amorphous In-Ga-Zn-O (In:Ga:Zn = 1:3:6), In atom (bonded to 5 O at 2.12 to 2.23 Å), sample 6, generated by quenching, no defect introduced by DFT-r2SCAN (remark: such values missed their lab check, which had only other elements; a learned potential made the glass) → quadrupole coupling C_Q of ¹¹⁵In 190 MHz, field-gradient asymmetry η 0.28
bare C54-phase TiSi2(001), surface Si atom (bonded to Si and 4 Ti, and to W of the adsorbate; 0.1 Å below the adsorbate-free surface's top heavy atom; one of 2 alike) beside intact adsorbed WCl5, θ = 0.64 nm⁻² by PBEsol ΔSCF on r²SCAN+rVV10 geometries (remark: its lab check passed, but had no case like this; the thin slab distorts; the surface is metastable, as it has a lower form; at best metastable, as a reacted form is lower) → core-level Si 2p3/2 binding energy (from the Fermi level, calibrated to one measured line) 99.34 eV, core-level Si 2p3/2 binding-energy shift (relative to the substrate's own line) 0.18 eV
rutile GeO2 in P42/mnm, Fe on Ge's site, charge +1, spin 3/2, about D2h symmetry, nucleus: Fe with 6 O at 1.84 to 1.88 Å, part of the defect and with the most spin by DFT-HSE06 (remark: transition-metal guests' couplings missed their lab check; the orbital term is left out, and may be large) → principal ⁵⁷Fe hyperfine value (smallest in size) -12.5 MHz, principal ⁵⁷Fe hyperfine value (middle in size) -14.8 MHz, principal ⁵⁷Fe hyperfine value (largest in size) -15.6 MHz, core-polarization part of the isotropic ⁵⁷Fe hyperfine coupling -32.8 MHz
a-InGaO (In:Ga = 2:1), O atom (bonded to 2 In and 1 Ga; to 3 In and 1 Ga without the defect; 2.74 Å from the defect) at an O vacancy holding two H (charge +2; as one H on metal and a hydroxyl; the missing O was bonded to 1 In and 2 Ga; nearest metals Ga at 2.0 Å, Ga at 2.1 Å, In at 2.4 Å, In at 3.0 Å and Ga at 3.7 Å) by DFT-r2SCAN (remark: such values missed their lab check; a learned potential made the glass) → quadrupole coupling C_Q of ¹⁷O 5.21 MHz, field-gradient asymmetry η 0.53
chlorine interstitial defect in amorphous In-Ga-Zn oxide of metal composition In:Ga:Zn = 3:2:1, for E_F at the CB minimum and ½Cl2 as the reservoir, at the position where Cl settles at charge -1 as chloride, with bond distances to In of 2.48, 2.60 and 2.77 Å by HSE06 (relaxed in HSE06) (remark: a learned potential made the glass; not checked against measurements; one site in one model) → formation energy (charge -1) -0.54 eV
gas-phase protolysis Ti(CH3)2Cp2 + HCOOH → Ti(HCOO)(CH3)Cp2 + CH4 by ωB97M-V//ωB97X-D3(BJ) (remark: this method missed its lab check on transition metals' reaction enthalpies) → reaction enthalpy at 298 K -161.0 kJ/mol, Gibbs energy of reaction at 100 °C and 1 bar -151.6 kJ/mol, Gibbs energy of reaction at 200 °C and 1 bar -148.5 kJ/mol, Gibbs energy of reaction at 300 °C and 1 bar -145.3 kJ/mol, Gibbs energy of reaction at 400 °C and 1 bar -141.9 kJ/mol
bare Ir(111), ordered monolayer of the alcohol C8H18O (R-OH → RO* + ½ H2, R = octyl), 5.24 molecules per nm², 1 per cell by r²SCAN+rVV10 on rev-vdW-DF2 geometries (remark: not checked against measurements; a thicker slab probably binds a little more strongly) → reaction energy per molecule (from the uncoated surface and the gas, negative if favourable) -0.67 eV
monoclinic HfO2 in P21/c, S on O's site next to Sc on Hf's site, charge 0, spin 1/2, on the O site with 3 Hf at a mean 2.08 Å, about C1 symmetry, nucleus: O with 4 Hf at 2.15 to 2.26 Å, 2.84 Å from the atom with the most spin by PBEsol on HSE06 geometries (remark: this charge is never the stable one) → isotropic ¹⁷O hyperfine coupling a -13.2 MHz, axial ¹⁷O hyperfine coupling b (A∥ = a + 2b) -7.66 MHz, quadrupole coupling eQVzz/h of ¹⁷O -0.57 MHz, net spin on the atom (in its Voronoi cell) 0.053 electrons
monoclinic ZrO2 in P21/c, Cl–H defect pair (Cl_O–H_i), charge -1, spin 1/2, on the O site with 3 Zr at a mean 2.09 Å, about C1 symmetry, nucleus: Zr with 6 O at 2.04 to 2.38 Å, 1 H at 2.11 Å and 1 Cl at 2.73 Å, 3.56 Å from the atom with the most spin by r²SCAN on HSE06 geometries (remark: not checked against measurements) → quadrupole coupling eQVzz/h of ⁹¹Zr -38.5 MHz
a-InGaO (In:Ga = 1:5), Ga atom (bonded to 5 O; 2.76 Å from the defect) at interstitial H (charge -1; as a hydroxyl; nearest metals Ga at 2.6 Å, Ga at 2.6 Å, Ga at 2.7 Å, Ga at 2.8 Å and Ga at 3.0 Å) by HSE06 on r²SCAN geometries (remark: such values missed their lab check; a learned potential made the glass; metals trap two of the electrons, and in HSE06 such forms are almost never as stable as charge +1; includes a lasting rearrangement of the glass) → quadrupole coupling C_Q of ⁷¹Ga -16.8 MHz
bare Al(111) surface, C atom (in C5H7O2; bonded to H and 2 C) of the adsorbed product of the step Cu(acac)2 → Cu(acac)* + acac*, θ = 0.91 nm⁻² by PBEsol ΔSCF on r²SCAN+rVV10 geometries (remark: not checked against measurements; the product may have lower forms) → core-level C 1s binding-energy shift (relative to C bonded to 4 H in gaseous CH4, after adding the adsorbate-free surface's work function) -2.37 eV
beta-Si3N4 in P63/m, Al–Si defect pair (Al_Si–Si_N), 3-coordinate N site, mean N–Si bond length 1.74 Å, spin-only moments 0 μB (charge 0) and 1 μB (charge -1), charge 0 in a higher-lying local minimum by DFT-HSE06 (remark: one charge is never the lowest (negative U); the pair isn't bound at some charges) → transition level above valence band (0/-1) 3.08 eV, transition level below conduction band (0/-1) 2.69 eV
hydroxylated (101) face of α-cristobalite SiO2 with 4.9 OH nm⁻² present as single silanols, band of the Si-O stretch of OH bonded to Hf and Si (one mode per cell) at the reacting site after the step O-H* + HfI4 → O-HfI3* + HI, 1.6 nm² surface cell by rev-vdW-DF2 (remark: such values missed their lab check in r2SCAN+rVV10; the product may have lower forms; less sure, as it couples to atoms that were held) → harmonic wavenumber 788 cm-1
bare hexagonal La2O3(0001) surface, S atom (in SH; bonded to H, and to 3 La of the surface) of reacted H2S (split into SH (on La) and H (on O)), θ = 0.83 nm⁻² by PBEsol ΔSCF on r²SCAN+rVV10 geometries (remark: its lab check passed, but had no case like this; other products may be lower; a little less sure, as it converged slowly) → core-level S 2p3/2 binding energy (from the vacuum level of the adsorbate-free surface, calibrated to one measured line) 166.13 eV
m-HfO2(001) on a-SiO2, Si atom (bonded to 5 O at 1.65 to 1.83 Å; 2.3 Å from the defect's centre; 1.1 Å into the amorphous SiO2 from the interface) at interstitial H (charge +1; 1.5 Å into the amorphous SiO2 from the interface) in a stack by HSE06 ΔSCF (remark: atoms' shifts narrowly missed their lab check; one small model of the interface; the frozen core made Si's shifts 12% too large in test molecules) → core-level Si 2p binding-energy shift (relative to the same atom without the defect) 1.27 eV
antimonselite (Sb2Se3), F-on-Se substitution (F_Se), 4c Wyckoff site, 3 Sb neighbors, mean distance 2.87 Å by r²SCAN+rVV10 → Bader charge of the F atom (defect charge +1) -0.77 e, Bader charge of the F atom (defect charge -1) -0.78 e
bare (101) surface of anatase TiO2, C atom (in C8H24N4Ta; bonded to 3 H and N; C-N 1.47 Å; one of 6 alike) of the adsorbed product of the step Ta(NMe2)5 → Ta(NMe2)4* + NMe2*, θ = 0.86 nm⁻² by PBEsol ΔSCF on r²SCAN+rVV10 geometries (remark: not checked against measurements; the product may have lower forms) → core-level C 1s binding-energy shift (relative to C bonded to 3 H and N in gaseous Ta(NMe2)5) 0.05 eV
gaseous SbH3, name: antimony trihydride by binary-encounter-Bethe (BEB) theory on G0W0 levels//ωB97X-D3(BJ) (remark: not checked against measurements) → electron-impact ionization rate coefficient (Maxwellian electrons, kT = 2 eV) 2.8e-16 m³/s, electron-impact ionization rate coefficient (Maxwellian electrons, kT = 3 eV) 2.1e-15 m³/s, electron-impact ionization rate coefficient (Maxwellian electrons, kT = 5 eV) 1.2e-14 m³/s, electron-impact ionization rate coefficient (Maxwellian electrons, kT = 10 eV) 5.6e-14 m³/s
Ar at the Σ17(410)[001] STGB in fcc Cu, area per solute atom of 0.79 nm² by DFT-r2SCAN (remark: not checked against measurements) → free-surface segregation energy from a substitutional site in bulk Cu (negative if bound) (solute at its most stable site on either fracture surface) -6.05 eV
4H-SiC in P63mc, Cl on C's site next to Sc on Si's site, 4H polytype, charge 0, on the C site with 4 Si at 1.89 Å and the Si site with 4 C at 1.88 to 1.89 Å by DFT-r2SCAN (remark: such values missed their lab check; the frozen core may make Si's shifts 10 to 20% too large) → initial-state Si 2p binding-energy shift from the perfect crystal (one atom 2.9 Å from the defect's centre, the lower in value of 2 sorts there) 0.94 eV, initial-state Si 2p binding-energy shift from the perfect crystal (one atom 2.9 Å from the defect's centre, the higher in value of 2 sorts there) 1.00 eV, initial-state Si 2p binding-energy shift from the perfect crystal (one atom 3.3 Å from the defect's centre) -0.80 eV, initial-state Si 2p binding-energy shift from the perfect crystal (mean over 3 atoms 3.7 Å from the defect's centre) 0.02 eV
distorted form of the adsorbate-free c-TaN(100) surface, C atom (bonded to 3 H and N; one of 8 alike) of intact adsorbed Hf(NMe2)4, θ = 0.65 nm⁻² by RPBE ΔSCF on r²SCAN+rVV10 geometries (remark: not checked against measurements; the thin slab distorts; the surface is metastable, as it has a lower form; the slab is probably too thin, so it may be 0.4 eV off; the hole is probably overscreened in this small cell; a charge-transfer final state, so the main line may lie higher) → core-level C 1s binding-energy shift (relative to C bonded to 3 H and N in gaseous Hf(NMe2)4, a mean over 8 such atoms, after adding the adsorbate-free surface's work function) -0.68 eV
GaN, Re-on-Ga substitution (Re_Ga), charge +3, spin 1/2, about Cs symmetry, nucleus: N with 1 Re at 1.86 Å and 3 Ga at 2.06 to 2.14 Å, 1.86 Å from the atom with the most spin by r²SCAN on HSE06 geometries → net spin on the atom (in its Voronoi cell) 0.042 electrons
reaction Ru(cymene)(tmm)* + O* → Ru(cyclo[C(C(CH3)2)CHCHC(CH3)CHCH])(tmm)* + OH* on Ru(0001) precovered with 5.0 O per nm², 1.59 nm² cell, cymene: p-cymene, tmm: trimethylenemethane by r²SCAN+rVV10//rev-vdW-DF2 (remark: the same calculation in rev-vdW-DF2 missed its lab check on clean surfaces' barriers; the clean surface's cell may differ in width; the clean surface's value is doubtful) → energy of the transition state less that on the clean surface, both relative to the gas 1.23 eV
solid Ti2(C8H14NO2)2(OiPr)6 (C8H14NO2 has SMILES COCCN=C(C)C=C(C)[O-]), hypothetical molecular solid isotypic with the zirconium analogue, P-1, Z(primitive) = 1 by PBE0-D4//rev-vdW-DF2 (remark: the same calculation in rev-vdW-DF2 missed its lab check on differences between like compounds; melting and decomposition are ignored; this method overstates metal-organics' vapor pressures, on average over tenfold; a very soft mode may overstate the entropy and pressure) → log10 of the vapor pressure in Pa (0 °C) 4.1, log10 of the vapor pressure in Pa (25 °C) 5.6, log10 of the vapor pressure in Pa (50 °C) 7.0, log10 of the vapor pressure in Pa (100 °C) 9.1, sublimation temperature at a vapor pressure of 1 Torr 248 K
BAs (F-43m) with 3.12% of the As atoms replaced by Se (1.1×10²¹ cm⁻³), periodic dopants in the neutral charge state, lattice vectors of the r2SCAN-relaxed undoped host by DFT-r2SCAN (remark: the same calculation in HSE06 missed its lab check) → change from spin-orbit coupling in the optical effective mass (undoped host with as many electrons in rigid bands) 0.0 %
a regular Ga-O bond near the interface of amorphous SiO2 on β-Ga2O3(-201), 0.0 Å into the β-Ga2O3 from interface 1, total charge 0, reaction: Ga-O + H2O → Ga-OH + H-O by RPBE (remark: one path at one site in one model; the bonds that change differ from those named; not checked against measurements) → forward barrier 0.73 eV, reverse barrier 0.92 eV, reaction energy (final less initial state) -0.18 eV
diamond cubic Si in Fd-3m, Sb on Si's site next to interstitial Si, net spin 0 μB at charge +3 and 1 μB at charge +2, in a metastable form at charge +2 by DFT-r2SCAN (remark: the pair isn't bound at some charges; such energies were too low in their lab check) → vertical emission energy if radiative (electron capture at charge +3) 0.55 eV, vertical photoionization energy (hole release from charge +3) 0.23 eV
coherent, periodic (001) multilayer of perovskite-phase SrTiO3 and SrHfO3, 3 then 1 cation planes, unstressed, s.g. Pc, a ≤ b in pseudocubic axes by DFT-PBEsol (remark: the same calculation in PBEsol on the r2SCAN+rVV10 structure missed its lab check; its symmetry isn't settled) → optical permittivity along a 5.49, optical permittivity along b 5.49, optical permittivity along c 5.65
nitrogen dangling bond with two Ga neighbours and one Al neighbour plus an added F atom, near the interface of Si3N4 grown on the polar faces of Al0.25Ga0.75N, N-face Al0.25Ga0.75N(000-1)/Si3N4, interface no. 2, 1.0 Å on the Al0.25Ga0.75N side by HISS (remark: one site in one model; shallow levels aren't counted; a lower structure may be missing; the passivant doesn't stay bonded at the defect; the defect moves or rebonds away from this site; a nearby site is lower; a lower state of another sort isn't counted; its depth differs with its charge) → stable charge with the Fermi level at the VBM of Al0.25Ga0.75N 0.00 e, stable charge with the Fermi level at the CBM of Al0.25Ga0.75N -2 e
SnS-type Janus monolayer PbSnTe2 having Sn–Te atoms on the top face and Pb–Te atoms on the bottom face, zigzag polar variant, lattice held at that of the polar form by DFT-r2SCAN (remark: not checked against measurements) → energy relative to the polar form 8.15 meV per 4-atom cell
bare TiN(100) surface, Cl atom (bonded to Ti of the surface; one of 2 alike) of reacted SOCl2 (split into OS (on Ti) and 2 × Cl (on Ti)), θ = 0.86 nm⁻² by PBEsol ΔSCF on r²SCAN+rVV10 geometries (remark: its lab check passed, but had no case like this; other products may be lower) → core-level Cl 2p3/2 binding energy (from the Fermi level, calibrated to one measured line) 197.81 eV
W on Zn's site with added H near the interface of amorphous HfO2 on amorphous InGaZn4O7, 0.3 Å into the amorphous HfO2 from interface 1 by HISS (remark: one site in one model; one charge is only metastable; the glass itself may hold the carrier; the passivant doesn't stay bonded at the defect; includes a wider rearrangement of the stack; its depth differs with its charge; the same calculation in HSE06 missed its lab check) → transition level above valence band of amorphous InGaZn4O7 (+4/+1) 3.91 eV